First-principles data

* ordered LiVSe0.5Te1.5 in P3m1, at 4 gigapascals: r2SCAN50 calculated smallest direct gap 2.929 eV
* CaZnOTe in P6_3mc, same cell size and shape as SrZnOTe: evGW0@PBEsol calculated smallest direct gap 2.778 eV
* Mg2SiO4 in P-3m1, uniaxially strained by -0.75% along [1-100]: HSE12s calculated smallest direct gap 7.093 eV, median energy of the optical transitions 14.85 eV; vs experimental value: unstrained Mg2SiO4 (forsterite, Pnma): optical gap = 7.5 eV (single crystal, onset of absorption, possibly excitonic, band gap may be higher, optical transmission)
* Be3Zn3S4Te2 in P3m1, (0001)-plane biaxial strain: -0.75%: r2SCANh calculated smallest direct gap 2.418 eV